First-principles data

Crystal; Symmetry; System; Method; Result
CoTiNi2Ge4; Pm; +3% biaxial strain in the (100) plane; DFT-r2SCAN; N(E) within ~0.2 eV of E_F 0.418 states/eV per atom
HgMnSSe; No. 160; -; DFT-PBEsol; "N(E) within ~0.2 eV of E_F 0.425 states/eV per atom; Fermi-surface average of v_F 2.993 10⁵ m/s; spin polarization near the Fermi level -24.42 %; highest spin magnetic moment among all atomic sites 2.463 μB"
lanthanum cobaltite; No. 74; (010) biaxial strain, ε_∥ = -4.5%, ε_⊥ = 0; DFT-PBEsol; "N(E) within ~0.2 eV of E_F 0.478 states/eV per atom; spin polarization near the Fermi level -17.43 %; highest spin magnetic moment among all atomic sites 0.240 μB; elastic strain energy 67.93 meV/atom; avg. in-plane stress (+ = tension) -25.61 GPa"
BiVO4; P-4m2; -; vdW-DF-C09; N(E) within ~0.2 eV of E_F 0.292 states/eV per atom